Task: estimate the harmonic transition-state theory on rev-vdW-DF2 result for the reaction CH3CH2OH* + Cl* → CH3CH2O* + HCl* on Ir(111) (remark: this method missed its lab check on barriers).
Answer: log10 of the forward rate constant in s⁻¹ (200 °C, per site at unit coverages) 1.0, log10 of the forward rate constant in s⁻¹ (300 °C, per site at unit coverages) 3.3, log10 of the forward rate constant in s⁻¹ (400 °C, per site at unit coverages) 4.9 and log10 of the backward rate constant in s⁻¹ (300 °C, per site at unit coverages) 12.2

Task: estimate the HSE06 result for interstitial hydrogen paired with a carbon self-interstitial (H_{i}–C_{i}) in cubic diamond (carbon) (charge 0, spin 1/2, about Cs symmetry, nucleus: H with 1 C at 1.01 Å, part of the defect, 1.8 Å from the atom with the most spin).
Answer: principal ¹H hyperfine value (smallest in size) -0.03 MHz, principal ¹H hyperfine value (middle in size) -3.56 MHz and principal ¹H hyperfine value (largest in size) 16.5 MHz

Task: estimate the rev-vdW-DF2//r2SCAN+rVV10 result for dichlorobis(cyclopentadienyl)hafnium adsorbed on a full inhibitor layer of aniline (bound by aniline → C6H6N* + ½ H2; 5.4 per nm²) on clean (111) surface of copper (lateral cell area: 1.48 nm²) (remark: not checked against measurements).
Answer: molecular adsorption energy (negative if bound) -0.42 eV

Task: estimate the LC-ωPBE-D3(BJ)/SMD//B3LYP-D4 with no outer waters and a literature proton hydration energy result for the aqueous equilibrium [CdCl(H2O)5]⁺ ⇌ [CdCl(OH)(H2O)3] + H2O + H⁺ (remark: the same calculation in ωB97M-V/SMD missed its lab check; the method's mean absolute error on like measurements is 4.1 log units).
Answer: pKa at 25 °C 11.2

Q: What does r2SCAN+rVV10 give for the etch step *TaO + *Cl → TaOCl(g) (the Ta is an adatom, and takes Cl from the terrace) on Ta(110) with 3.3 Cl per nm² on its terrace (1.23 nm² cell)?
A: The Bader charge of the reacting Cl atom at the transition state is -0.76 e.

Task: estimate the r2SCAN result for an O atom (bonded to 3 In and 1 Zn; 3.46 Å from the defect) at interstitial H (charge -1; as H on metal; nearest metals Ga at 1.6 Å, Ga at 2.1 Å, Ga at 3.1 Å, In at 3.2 Å and In at 3.2 Å) in amorphous mixed oxide of indium, gallium and zinc in the atomic proportions 3:1:1 (remark: not checked against measurements; a learned potential made the glass; usually not the lowest form at this charge; without the cell's charged background, about 0.2 eV higher per unit of positive charge; with the core hole its sign may differ).
Answer: initial-state O 1s binding-energy shift (relative to its element's mean in the defect-free film) -0.09 eV and initial-state O 1s binding-energy shift (relative to the same atom without the defect) -0.06 eV

Task: estimate the HSE06 ΔSCF result for a C atom (bonded to 1 C at 1.53 Å and 3 Si at 1.98 to 1.99 Å; 1.6 Å from the defect's centre; 3.2 Å into the 4H-SiC from the interface at the C face (000-1) of 4H-SiC) at a Si vacancy (charge +2; 3.9 Å into the 4H-SiC from the interface at the C face (000-1) of 4H-SiC) in a stack of model 4 of SiO2 on polar 4H-SiC surfaces (remark: atoms' shifts narrowly missed their lab check; one small model of the interface; atoms move off their sites).
Answer: core-level C 1s binding-energy shift (relative to the mean line inside the 4H-SiC without the defect) 2.04 eV

Task: estimate the harmonic transition-state theory on RPBE//rev-vdW-DF2 result for the reaction step from Al(CH3)3* and MoF6* to Al(CH3)3F* and MoF5* on the Mo(321) facet (remark: a bond is so stretched that an adsorbate may be little more than its pieces; only an estimate, as no saddle converged; a reactant or product has no intact minimum).
Answer: log10 of the backward rate constant in s⁻¹ (300 °C, per site at unit coverages) -5.6

Q: What does unimolecular rate theory on r2SCAN-D4//PBE0-D3(BJ) give for gaseous WO2F2 (10 Pa mixed with 100 Pa of N2) (remark: the same calculation in ωB97M-V missed its lab check on main-group rates)?
A: The log10 of an upper bound on the total one-step unimolecular decomposition rate in s⁻¹ (100 °C) is -65.2, the log10 of an upper bound on the total one-step unimolecular decomposition rate in s⁻¹ (200 °C) is -47.9, the log10 of an upper bound on the total one-step unimolecular decomposition rate in s⁻¹ (300 °C) is -36.8 and the log10 of an upper bound on the total one-step unimolecular decomposition rate in s⁻¹ (400 °C) is -29.1.

Q: What does ωB97M-V without VV10//ωB97X-D3(BJ) give for gaseous GeClI (name: chloroiodogermylene)?
A: The dipole moment is 1.93 D.

Task: estimate the transition-state theory on RPBE//r2SCAN+rVV10 result for the reaction NMe2* → MeN=CH2* + H* (ligand's decomposition on a metal; following HNMe2 → NMe2* + H) on clean ruthenium (0001) surface (1.01 nm² slab cell).
Answer: log10 of the rate constant of crossing the barrier in s⁻¹ (100 °C) 8.2, log10 of the rate constant of crossing the barrier in s⁻¹ (200 °C) 9.2, log10 of the rate constant of crossing the barrier in s⁻¹ (300 °C) 9.9 and log10 of the rate constant of crossing the barrier in s⁻¹ (400 °C) 10.3

Q: What does r2SCAN ΔSCF give for an O atom (of a hydroxyl; neighbours Zn at 2.10 Å (which has 5 O), In at 2.12 Å (6 O), In at 2.25 Å (6 O); H at 0.975 Å; 0.98 Å from the defect) at interstitial H (charge -1; as a hydroxyl; nearest metals Zn at 2.1 Å, Ga at 2.4 Å, In at 2.5 Å, Zn at 2.6 Å and Zn at 2.7 Å) in InGaZnO4 with an amorphous structure (remark: a learned potential made the glass; metals trap two of the electrons, and in HSE06 such forms are almost never as stable as charge +1; includes a lasting rearrangement of the glass; without the cell's charged background, about 0.2 eV higher per unit of positive charge)?
A: The core-level O 1s binding-energy shift (relative to its element's mean in the defect-free film) is 1.44 eV.

Q: What does r2SCAN ΔSCF give for a Zn atom (with a share of the trapped electrons; neighbours O at 1.93, 2.01 and 2.04 Å; nearest metal Zn at 2.47 Å; 2.51 Å from the defect) at interstitial H (charge -1; as a hydroxyl; nearest metals Ga at 2.3 Å, Zn at 2.4 Å, Zn at 2.5 Å, Ga at 2.6 Å and In at 2.8 Å) in amorphous mixed oxide of indium, gallium and zinc in the atomic proportions 1:1:2 (remark: not checked against measurements; a learned potential made the glass; metals trap two of the electrons, and in HSE06 such forms are almost never as stable as charge +1; includes a lasting rearrangement of the glass; without the cell's charged background, about 0.2 eV higher per unit of positive charge)?
A: The core-level Zn 2p binding-energy shift (relative to its element's mean in the defect-free film) is 0.01 eV.

Task: estimate the r2SCAN+rVV10 result for the reaction AsH2C(CH3)3(g) → AsHC(CH3)3* + H* (dissociative adsorption) at neighbouring atoms of two dimers in one row (bare Ge and bare Ge) on unpassivated, adsorbate-free Si(001) surface, 2×1 (2.36 nm² slab cell).
Answer: As-Ge distance at the transition state (a bond that the reaction forms) 2.44 Å, H-Ge distance at the transition state (a bond that the reaction forms) 1.81 Å, As-H distance at the transition state (a bond that the reaction breaks) 1.86 Å and lower bound on the transition state's imaginary frequency 761 cm-1

Task: estimate the LAK on r2SCAN geometries result for a Zn atom (bonded to 4 O; 3.97 Å from the defect) at an O vacancy holding one H (charge +1; as H on metal; the missing O was bonded to 1 Ga and 3 Zn; nearest metals Ga at 1.7 Å, Zn at 2.1 Å, Zn at 2.4 Å, Zn at 2.8 Å and Zn at 3.3 Å) in amorphous mixed oxide of indium, gallium and zinc in the atomic proportions 1:3:6 (remark: such values missed their lab check; a learned potential made the glass; the sign means little, as η is near 1).
Answer: quadrupole coupling C_Q of ⁶⁷Zn 31.8 MHz

Task: estimate the HSE06 on r2SCAN geometries (VASP) result for Bi substituting for P at the (110) antiphase boundary in gallium phosphide (F-43m) (after a lateral shift from the ideal structure, charge state 0) (remark: not checked against measurements; the reference site may not be converged).
Answer: segregation energy (on the site nearest the fault plane, negative if bound) -0.239 eV

Task: estimate the a collision-limit estimate on ωB97M-V//PBE0-D3(BJ) result for the gas-phase reaction TaO(NEtMe)3 → TaO(NEtMe)2 + NEtMe (remark: not checked against measurements).
Answer: log10 of an upper bound on the high-pressure rate constant in s⁻¹ (200 °C) -21.2, log10 of an upper bound on the high-pressure rate constant in s⁻¹ (300 °C) -13.9 and log10 of an upper bound on the high-pressure rate constant in s⁻¹ (400 °C) -8.7

Q: What does r2SCAN+rVV10 give for monoclinic HfO2, space group P21/c, doped with calcium (3.12% of cation sites) and containing 1.56% compensating oxygen vacancies (Hf31CaO63 SQS supercell, one configuration, matched to the polar phase's (111) plane at +3% biaxial strain, own lowest-energy orientation) (remark: not checked against measurements)?
A: The energy relative to the polar Pca21 film is -46.0 meV per formula unit.

Task: estimate the RPBE-D3//r2SCAN+rVV10 result for PH3 adsorbed on 4H-SiC(0001), with one H on each top Si atom (coverage 1.02 per nm², intact) (remark: not checked against measurements).
Answer: adsorption energy (negative if bound) -0.15 eV

Task: estimate the HSE06-D3(BJ) on r2SCAN+rVV10 geometries result for one Se atom on free-standing monolayer h-BN with a single B vacancy (remark: r2SCAN+rVV10 missed the one such barrier measured; only between two bound sites, not for getting free; leaving the opening costs more; partly strain, at r2SCAN+rVV10's lattice constant).
Answer: barrier to pass through the sheet from where it lands 3.39 eV

Q: What does optB88-vdW//rev-vdW-DF2 give for C adatom overlayer on Ni/Si-terminated NiSi(111) (simulation cell of 1.16 nm² in the surface plane) (remark: not checked against measurements; the surface itself rearranges; at best metastable in rev-vdW-DF2; lies above a mixture of thinner and denser layers in rev-vdW-DF2)?
A: The mean formation energy per adsorbate (12.1 per nm², against CH4(g) and H2(g)) is 2.34 eV.

Q: What does binary-encounter-Bethe (BEB) theory on Hartree-Fock orbitals with an ωB97M-V threshold give for gaseous HfF4(C2H4) (name: (ethylene)tetrafluorohafnium) (remark: not checked against measurements; Hartree-Fock's electronic state may differ from DFT's)?
A: The total electron-impact ionization cross section at 12 eV is 0.0261 Å², the total electron-impact ionization cross section at 15 eV is 0.311 Å², the total electron-impact ionization cross section at 20 eV is 1.64 Å², the total electron-impact ionization cross section at 30 eV is 5.23 Å², the total electron-impact ionization cross section at 50 eV is 9.00 Å² and the total electron-impact ionization cross section at 70 eV is 10.6 Å².

Task: estimate the optB86b-vdW result for a bilayer of WSSe (Se-W-S from the bottom) on WSe2 in AbA CaC stacking (sites lettered from the bottom, anions in capitals, strained to a common lattice) (remark: not checked against measurements).
Answer: valence band maximum relative to the vacuum above -5.830 eV and conduction band minimum relative to the vacuum above -4.455 eV

Q: What does r2SCAN+rVV10 give for the etch reaction NiCl2(s) + 2 C2H6(g) → Ni(C2H5)2(g) + 2 HCl(g) of NiCl2(s) (R-3m)?
A: The overall reaction energy per atom removed is 5.59 eV.